DFT results

AgH<sub>4</sub>C<sub>2</sub>N<sub>3</sub>O<sub>2</sub> (space group P2<sub>1</sub>/c); rVV10; E<sub>f</sub>: -0.42 eV atom⁻¹
Ca<sub>2</sub>Au<sub>5</sub>Al<sub>2</sub> (space group P4/mmm); DFT-PBEsol; E<sub>f</sub>: -0.59 eV atom⁻¹
Ba<sub>2</sub>SnGeO<sub>6</sub> (space group P4/mmm); DFT-r2SCAN; E<sub>f</sub>: -2.38 eV atom⁻¹
AgCu<sub>2</sub>PTe<sub>4</sub> (space group I-42m); MACE-MPA-0 (machine-learned potential); E<sub>f</sub>: -0.04 eV atom⁻¹
HfSnPt<sub>2</sub>S<sub>8</sub> (space group P2/m); r²SCAN+D3(BJ) (remark: doubtful: it includes the strain energy of another functional's geometry); E<sub>f</sub>: -0.83 eV atom⁻¹
C4H7N3Te2 (space group P21/c); r²SCAN+D3(BJ); E<sub>f</sub>: 0.06 eV atom⁻¹
NbMoF<sub>6</sub> (space group Fm-3m); WC (remark: doubtful: it includes the strain energy of another functional's geometry); E<sub>f</sub>: -2.42 eV atom⁻¹
Mg<sub>4</sub>Zr<sub>4</sub>NiPd<sub>7</sub> (space group Cm); DFT-PBEsol; E<sub>f</sub>: -0.60 eV atom⁻¹